DFT results

Crystal	Symmetry	Theory	Computed band gap [eV]
Ag₃VS₄	P-43n	HSE06	0.45